Computed values

| Compound | Space group | System | Functional | Remark | Vertical photoionization energy (electron release from charge -1) [eV] | Vertical emission energy if radiative (hole capture at charge -1) [eV] |
|---|---|---|---|---|---|---|
| indium gallium zinc oxide InGaZnO4 | P2/m, no. 10 | substitutional tungsten on the indium site neighboring a gallium-site vacancy, with an ordered cation distribution, In sublattice site surrounded by 6 O at 2.19 Å on average, net spin moment 0 μB when the charge is 0 and 1 μB when it is -1, in a metastable geometry when it is 0 | HSE06 | the same atoms are lower as another defect; such energies were too low in their lab check | 1.25 | 1.77 |